First-principles data

## alpha-quartz SiO2 (space group P3221), vacancy of O next to a vacancy of O, net spin 0 μB at charge 0 and 1 μB at charge -1, in a metastable form at charge 0
HISS results
mass-weighted atomic displacement between the relaxed 0 and -1 charge states: 3.93 amu^½ Å
ΔR_max between charge states 0 and -1: 0.37 Å

## clean Al(111), C atom (in C3H9Si; bonded to 3 H and Si; one of 3 alike) of the adsorbed product of the step SiHMe3 → SiMe3* + H*, adsorbate coverage of 0.91 per nm²
PBEsol ΔSCF on r2SCAN+rVV10 geometries results
remark: not checked against measurements; the product may have lower forms
core-level C 1s binding-energy shift (relative to C bonded to 3 H and Si in gaseous SiHMe3, after adding the adsorbate-free surface's work function): -1.85 eV